PET-OMat-S (machine-learned potential) run on 21R-silicon carbide, (101̄0)-plane biaxial strain: +1.6% finished: energy relative to the unstrained structure = 8.509 meV per atom, half-trace of the in-plane stress tensor (compression negative) = 7.908 GPa